{"formula": "AsCs2Sb", "sg": "P2_12_12_1, No. 19", "case": "temperature: 300", "xc": "Boltzmann equation in r2SCAN+rVV10", "mean phonon thermal conductivity κ_ph at 300 K calculated using r2SCAN with van der Waals corrections [W m⁻¹ K⁻¹]": 0.28, "minimum principal component of κ_ph(300 K) from the BTE at the r²SCAN level [W m⁻¹ K⁻¹]": 0.21, "ratio of maximum to minimum directional lattice thermal conductivity at 300 K from the Boltzmann transport equation with the r2SCAN functional": 1.83, "⟨Γ/ω⟩ (phonon BTE, r2SCAN, 300 K) [%]": 5.10, "r2SCAN BTE coherent share of κ_lat at 300 K [%]": 38.00}
{"formula": "Ba6HfO8", "sg": "Fm-3m, No. 225", "case": "temperature: 300", "xc": "Boltzmann equation in PET-MAD, on a structure that the potential relaxed and DFT didn't", "ratio of coherences' conductivity κ_C to total lattice thermal conductivity at 300 K (Boltzmann equation, machine-learned force field) [%]": 26.32, "fractional four-phonon scattering rate Γ_4/Γ_tot of heat-carrying phonons at 300 K from the Boltzmann transport equation (BTE) using an ML interatomic potential [%]": 8.5, "MLIP-BTE mean free path Λ_50 at 50% thermal conductivity accumulation at 300 K [nm]": 3.5, "κ_L along a at 300 K (MLIP, BTE) [W m⁻¹ K⁻¹]": 1.63, "κ_L along b at 300 K (BTE, MLIP) [W m⁻¹ K⁻¹]": 1.63, "κ_ph ∥ c (300 K, BTE, ML potential) [W m⁻¹ K⁻¹]": 1.63}
{"formula": "N2ScTi2", "sg": "P-3m1, No. 164", "xc": "r2SCAN+D4", "ΔE_f [eV per atom]": -1.69}
{"formula": "PtCu4", "sg": "I4/m", "xc": "r2SCAN", "ΔE_f [eV per atom]": -0.11}
{"formula": "Al3BS6", "sg": "P6_3, No. 173", "xc": "HSEsol", "ΔE_f [eV per atom]": -0.98}
{"formula": "GeSi", "sg": "P21", "case": "(001) surface", "xc": "r2SCAN", "surface energy [J m⁻²]": 1.24}
{"formula": "YMg3Hf12C4N12", "sg": "Fmm2", "xc": "r2SCAN", "magnetic moment per atom [μB per atom]": 0.00}
{"formula": "Al8B26Ti5", "sg": "P6/mmm, No. 191", "xc": "r2SCAN", "ΔE_f [eV per atom]": -0.45}
{"formula": "RbNaAl2Bi2Sb6", "sg": "Pmn21", "xc": "r2SCAN+rVV10", "average volume per atom [Å^3/atom]": 32.9}
{"formula": "zirconium silicate", "sg": "I4_1/amd, No. 141", "experimental value": "bulk modulus = 227.9 GPa (zircon, single crystal, 298 K, adiabatic, nonmetamict)", "xc": "r2SCAN, Reuss's bound at 300 K", "bulk modulus (Reuss bound) at 300 K calculated with r²SCAN [GPa]": 216.5}
{"formula": "AlB2-type scandium diboride", "experimental value": "resistivity = 55 μΩ cm", "xc": "PBEsol", "intrinsic resistivity at 300 K [μΩ·cm]": 7.6}
{"formula": "In4N6SnZn", "sg": "P2_1, No. 4", "xc": "r2SCAN+rVV10", "crystal density [g/cm³]": 6.83, "decomposition energy ΔE_d (compound minus competing phases) [meV atom⁻¹]": 7, "cohesive energy of the solid [eV per atom]": 3.85}
{"formula": "AgO2Sc", "sg": "P2/c, No. 13", "xc": "r2SCAN", "crystal density [g/cm³]": 5.62, "decomposition energy ΔE_d (compound minus competing phases) [meV atom⁻¹]": 102, "cohesive energy of the solid [eV per atom]": 5.54}
{"formula": "TaOBr3", "sg": "C2/m", "xc": "r2SCAN", "remark": "without LO-TO splitting", "highest optical phonon frequency at Γ [1/cm]": 426}
{"formula": "Ta2Fe3AlSb", "sg": "R3m", "case": "temperature: 300", "xc": "r2SCAN", "c-axis κ_lat at 300 K from first-principles Boltzmann transport (r²SCAN) [W m⁻¹ K⁻¹]": 12.86}
{"formula": "VO", "sg": "Pmmn", "case": "temperature: 300", "xc": "Boltzmann equation in the hybrid HSE06", "mean ratio of phonon linewidth to phonon frequency at 300 K from the Boltzmann equation with HSE06 force constants [%]": 0.61, "proportion of lattice thermal conductivity due to interband phonon tunnelling at 300 K (Boltzmann transport, HSE06) [%]": 0.20}